Y on S's site in free-standing monolayer 2H-MoS2
functional: r2SCAN+rVV10
most stable charge state for EF at midgap: 0.00 e

gas-phase dissociative electron attachment e⁻ + SnH(OMe)3 → SnH(OMe)2 + OCH3⁻
functional: PBE0-D3(BJ)//ωB97X-D3(BJ)
remark: not checked against measurements
thermochemical threshold Eth(0 K): 1.65 eV